Computed values

Task: estimate the rev-vdW-DF2//r2SCAN+rVV10 result for the reaction O-AlMe(OiPr)* + H2O → O-Al(OH)(OiPr)* + CH4 (co-reactant's ligand exchange; following O-H* + AlMe2(OiPr) → O-AlMe(OiPr)* + CH4; the grafted Al is bonded to two O of the surface) on hydroxylated monoclinic ZrO2(-111), with 4.5 bridging OH per nm² (simulation cell of area 1.33 nm²) (remark: not checked against measurements).
Answer: reaction energy (from the separated reactants to the separated products) -1.49 eV, reaction energy (from the separated reactants to the separated products, at the best site found) -1.56 eV, reaction energy (from the separated reactants to the adsorbed products, before desorption) -1.62 eV and desorption energy of the gaseous product 0.13 eV

Q: What does rev-vdW-DF2 give for SiH4* → SiH3* + H* on Si/Ti-terminated Ti5Si3(0001) (remark: not checked against measurements; the program warned about an electronic state)?
A: The reaction energy (each species adsorbed separately) is -1.04 eV.

Q: What does rev-vdW-DF2 give for the reaction Me-amd* → CH3NC(CH3)NCH2* + H* on Sc/Si-terminated ScSi(010) (axes c < a < b) (Me-amd: N,N'-dimethylacetamidinate) (remark: not checked against measurements)?
A: The reaction energy (each species adsorbed separately) is 0.45 eV.

Q: What does rev-vdW-DF2 give for the elementary step cyclo[C(CHCH2)CH(O)CHCHCH]* → cyclo[C(CHCH)CH(O)CHCHCH]* + H* on the Rh(100) surface (remark: not checked against measurements)?
A: The reaction energy (each species adsorbed separately) is 0.00 eV.

Task: estimate the PBE0-D3(BJ) on r2SCAN+rVV10 geometries result for the reaction Si-Si + H2S → Si-SH + H-Si of one molecule with one Si-Si bond in amorphous SiC:H dielectric whose H atomic fraction is 42% (represented by Si40C44H60) (one bond selected for low TS energy, r = 2.4 Å, CN(attacked Si) = 3 C + 1 Si, CN(leaving Si) = 3 C + 1 Si, angles to the bond at the leaving atom 96°, 101° and 118°) (remark: the same calculation in r2SCAN+rVV10 missed its lab check on reaction energies; the glass is a bond-switching model; other bonds change too).
Answer: reaction energy (from the free gas and the empty glass, negative if favourable) 0.21 eV

Q: What does r2SCAN+rVV10 give for the reaction La-O + HCl → La-Cl + H-O of one molecule with one La-O bond in amorphous La2Hf2O7 (mean over 2 typical bonds) (remark: this method missed its lab check on reaction energies; a learned potential made the glass; the search is unsure in glasses with a metal; at some sites the attacked bond doesn't fully break; at some sites it includes a lasting rearrangement of the glass)?
A: The reaction energy (from the free gas and the empty glass, negative if favourable) is -0.70 eV.

Task: estimate the RPBE//rev-vdW-DF2 result for dissociation of adsorbed CH3C(C)NC(CH2)NC(CH2)CH2 into adsorbed CH3C(C)NCCH2 and CH2C(CH2)N on Al/Cu-terminated η2-CuAl(001) (axis setting b < c < a) (remark: not checked against measurements).
Answer: reaction energy (each species adsorbed separately) -0.70 eV

Q: What does r2SCAN+rVV10//rev-vdW-DF2 give for the elementary step HCOOH* → CHOH* + O* on Mo(321) precovered with 2.4 cyclopentadienyl groups per nm² (A = 1.67 nm²) (remark: not checked against measurements; the layer has a lower arrangement that the search missed)?
A: The reaction energy (each species adsorbed separately) is -1.19 eV.

Q: What does optB88-vdW//rev-vdW-DF2 give for the surface reaction C2H5* → CH3* + CH2* on C54 TiSi2(131) (Si/Ti termination, a < b < c setting) (remark: not checked against measurements)?
A: The reaction energy (each species adsorbed separately) is -0.10 eV.

Task: estimate the PBE0-D3(BJ) on r2SCAN+rVV10 geometries result for the reaction In-O + HBr → In-Br + H-O of one molecule with one In-O bond in InGaZnO4 in non-crystalline form (one typical site: 2.19 Å bond, attacked In with 6 O neighbors, leaving O with 4 In neighbors, angles to the bond 108°, 112° and 139°) (remark: the same calculation in r2SCAN+rVV10 missed its lab check on reaction energies; a learned potential made the glass; other bonds change too; the search is unsure in glasses with a metal; the molecule falls apart with no barrier; the attacked bond doesn't fully break).
Answer: reaction energy (from the free gas and the empty glass, negative if favourable) 1.74 eV

Q: What does r2SCAN+rVV10 give for the reaction O-Zr(NEtMe)3* + H2O → O-Zr(NEtMe)2(OH)* + HNEtMe (co-reactant's ligand exchange; following O-H* + Zr(NEtMe)4 → O-Zr(NEtMe)3* + HNEtMe; the grafted Zr is bonded to one O and one OH of the surface) on amorphous Ta2O5 with 4.7×10¹⁴ OH/cm² (surface supercell of 1.27 nm²) (remark: not checked against measurements; one patch of a glass that a learned potential made; other bonds change too)?
A: The reaction energy (from the separated reactants to the separated products) is -0.23 eV, the reaction energy (from the separated reactants to the adsorbed products, before desorption) is -1.25 eV and the desorption energy of the gaseous product is 1.02 eV.

Task: estimate the optB88-vdW//rev-vdW-DF2 result for the reaction PF2* → PF* + F* on Al/Ru-terminated RuAl(110) (remark: not checked against measurements).
Answer: reaction energy (each species adsorbed separately) -0.20 eV

Q: What does r2SCAN+rVV10//rev-vdW-DF2 give for H loss from SiH4* to give SiH3* and H* on the Si-terminated (10-12) facet of TaSi2 already carrying 7.9 Br adatoms per nm² (A = 1.53 nm²) (remark: not checked against measurements; the surface itself rearranges; it may split as it lands; an adsorbed state may be short-lived; the layer has a lower arrangement that the search missed; may include a further rebuilding of the surface)?
A: The reaction energy (each species adsorbed separately) is 0.52 eV.

Q: What does r2SCAN on r2SCAN+rVV10 geometries give for the reaction In-O + NH3 → In-NH2 + H-O of one molecule with one In-O bond in In2O3 in non-crystalline form (3 typical bonds, averaged) (remark: the same calculation in r2SCAN+rVV10 missed its lab check on reaction energies; a learned potential made the glass; the search is unsure in glasses with a metal; at some sites the attacked bond doesn't fully break; at some sites it includes a lasting rearrangement of the glass)?
A: The reaction energy (from the free gas and the empty glass, negative if favourable) is 2.04 eV.

Task: estimate the RPBE//r2SCAN+rVV10 result for the ligand transfer F* + AlCl(CH3)2 → Cl* + AlF(CH3)2, which hands Cl to a top Ga atom (originally bonded to 3 F and 2 O) on fluorinated beta-Ga2O3(010), 11.6 F/nm² (cell area 1.37 nm²) (remark: not checked against measurements; the ligand ends on another atom; the surface is metastable, as it has a lower form).
Answer: reaction energy (from the separated reactants to the separated products) -0.42 eV and desorption energy of the gaseous product 0.35 eV

Q: What does RPBE//r2SCAN+rVV10 give for the etch step (*O)3SiF + HF(g) + NH3(g) → (*O)2SiF2 + *OH + NH3(g) (HF breaking the Si-O back bond, with NH3 as the proton's relay) on α-quartz SiO2(10-10) with 7.6 vicinal silanols per 100 Å² (in-plane cell area of 1.31 nm²) (remark: not checked against measurements; the reference surface relaxed to a lower form)?
A: The reaction energy (from the separated reactants to the separated products) is 0.77 eV, the reaction energy (from the separated reactants to the separated products, at the best site found) is -0.09 eV and the reaction energy (from the separated reactants to the adsorbed products, before desorption) is 0.75 eV.

Task: estimate the RPBE//rev-vdW-DF2 result for the dissociation of adsorbed MoI2 into adsorbed MoI and I on Mo/Si-terminated tetragonal MoSi2(110) (remark: this method puts whole depositions too far uphill).
Answer: reaction energy (each species adsorbed separately) 0.61 eV

Q: What does HSE06-D3(BJ)//r2SCAN+rVV10 give for the etch step (*Si)2(*SiCl)SnCl → the surface without it + SnCl2(g) (SnCl2 leaving, with its neighbour's Cl; Sn in place of the reacting Si atom) on dimerized Si(100)-(2×1) with one terminal Si-Cl bond per dimer atom (in-plane cell area of 1.18 nm²) (remark: not checked against measurements; for the first to leave a perfect terrace)?
A: The reaction energy (to the adsorbed products, before desorption) is 4.02 eV.

Task: estimate the ωB97M-V//r2SCAN+rVV10 result for the reaction O-H* + MoF6 → O-MoF5* + HF (first ligand exchange) on hydroxylated monoclinic HfO2(-111) surface with terminal and bridging OH densities of 2.3 and 2.3 nm⁻², respectively (surface supercell of 1.31 nm²) (remark: not checked against measurements; a surface atom is also pulled from its site; other bonds change too).
Answer: reaction energy (from the separated reactants to the separated products) -3.03 eV

Task: estimate the optB88-vdW//rev-vdW-DF2 result for the reaction Ni(tmeda)* → Ni* + tmeda* on Al-terminated NiAl(100) (tmeda: tetramethylethylenediamine) (remark: this method puts whole depositions too far uphill).
Answer: reaction energy (each species adsorbed separately) 0.23 eV

Task: estimate the r2SCAN+rVV10//rev-vdW-DF2 result for dissociation of adsorbed Si3H8 into adsorbed SiH3SiH2SiH2 and adsorbed H on Ni-terminated δ-Ni2Si(100), axes ordered b < a < c, at a CH2CHCH2 precoverage of 2.9 nm⁻² (A = 1.05 nm²) (remark: not checked against measurements; the layer rearranges into a higher form than its reference, and a lower one may exist; an adsorbate has partly split; it may split as it lands).
Answer: reaction energy (each species adsorbed separately) -0.22 eV

Q: What does RPBE//rev-vdW-DF2 give for the dissociation of SiFI2* into SiI2* and F* on the Si-terminated HfSi(210) surface (lattice parameters b < c < a) (remark: not checked against measurements)?
A: The reaction energy (each species adsorbed separately) is -0.23 eV.

Task: estimate the RPBE//rev-vdW-DF2 result for the reaction Al(CH3)3* → Al(CH3)2* + CH3* on Al/Sc-terminated Al3Sc(111) precovered with 2.5 Me-amd per nm² (2.03 nm² cell, Me-amd: N,N'-dimethylacetamidinate) (remark: this method puts whole depositions too far uphill; the layer rearranges into a higher form than its reference, and a lower one may exist).
Answer: reaction energy (each species adsorbed separately) 0.83 eV

Task: estimate the optB88-vdW//rev-vdW-DF2 result for the reaction Hf(CH3O)(MeCp)(CH3)* → Hf(CH3O)(CH3)* + (MeCp)* on Hf/N-terminated HfN(100) (remark: this method puts whole depositions too far uphill).
Answer: reaction energy (each species adsorbed separately) 0.55 eV